With derived from HSE06, and from the study of self-trapping (r2SCAN+rVV10, with the carrier's self-interaction removed), with any spin-orbit correction, we obtain for LiLa(CO3)2 in C2/c a calculated bandgap with any SOC correction, minus the depth of the hole polaron level of 4.70 eV.